Simulation summary

Q: What does r2SCAN give for lithium tantalate [R3c] (LiNbO3-type structure, in tension along [10-1-1], other stresses relaxed)?
A: The distance between the Ta-O neighbours that the load stretches most (at 0% tensile strain) is 2.068 Å, the distance between the Ta-O neighbours that the load stretches most (at 1% tensile strain) is 2.096 Å, the distance between the Ta-O neighbours that the load stretches most (at 2.5% tensile strain) is 2.148 Å, the distance between the Ta-O neighbours that the load stretches most (at 5% tensile strain) is 2.249 Å, the distance between the Ta-O neighbours that the load stretches most (at 6.2% tensile strain) is 2.304 Å and the distance between the Ta-O neighbours that the load stretches most (at 7.5% tensile strain) is 2.360 Å.